Simulation summary

formula & symmetry & case & theory & remark & ΔE_sub [eV] \\
\hline
La2RuNi3As4 & C222 & Ga substituting for As (site 2 of 3), 1 in 12 & HSE06 hybrid DFT & doubtful: it includes the strain energy of another functional's geometry & 0.3 \\
orthorhombic Cu₄PdSr₂Sb₃ & C222 & Bi_Sb center (4-fold site), sublattice concentration 1/9 & PET-OMat-S (machine-learned potential) & - & 0.5 \\
tetragonal AgPt₂Zr & I4/mmm & Ga_Pt center, sublattice concentration 1/16 & r2SCAN meta-GGA & - & 1.2 \\
MgLaPd2Ga & I-4m2 & Si substituting for Ga, 1 in 5 & HSE06 hybrid DFT & - & 0.2 \\
Pb4SeTe3 & Pmmm & Bi substituting for Pb (site 2 of 3), 1 in 16 & optB88-vdW & doubtful & 0.9 \\
Pt2In3 & P-3m1 & Sn substituting for In (11-fold site), 1 in 18 & MACE-MPA-0 (machine-learned potential) & - & 0.2 \\
cubic RhRuMgSi & F4̄3m & Sn_Si center, sublattice concentration 1/8 & r²SCAN+SOC & - & 1.2 \\
Li2MgCl4 & Cmmm & Sb substituting for Mg, 1 in 4 & HSE06 hybrid DFT & doubtful: it includes the strain energy of another functional's geometry & 5.6 \\
tetragonal ordered W₀.₅Mo₀.₅Si & P4mm & Mn_Mo center, sublattice concentration 1/8 & MACE-MPA-0 (machine-learned potential) & - & 0.2 \\
Ge2Sb4S3Te5 & Cm & Al substituting for Ge (site 2 of 2), 1 in 6 & r²SCAN+rVV10 & - & -0.9 \\
cubic AlCoMn₂ & F4̄3m & Rh_Co center, sublattice concentration 1/8 & TM & doubtful: it includes the strain energy of another functional's geometry & -0.6 \\
cubic barium polonide & Fm3̄m & Sr_Ba center, sublattice concentration 1/16 & r²SCAN+D3(BJ)-ATM & - & 0.3 \\
triclinic MoWTa₂Se₈ & P1 & As_Se center (site 7 of 8), sublattice concentration 1/16 & PET-MAD-S 1.6 (machine-learned potential) & doubtful: it includes the strain energy of another functional's geometry & 1.6 \\
cubic PtFe₂ & Fd3̄m & Ag_Pt center, sublattice concentration 1/8 & DFT (PBEsol) & - & 1.1 \\
Hf2Si & I4/mcm & Ta substituting for Hf, 1 in 16 & r2SCAN meta-GGA & - & 0.3 \\
Y6Co2Zn & Immm & Mn substituting for Co (9-fold site), 1 in 8 & DFT (PBEsol) & doubtful: the cells may be in different spin or electronic states, so their differences needn't come from the stated change & 1.0 \\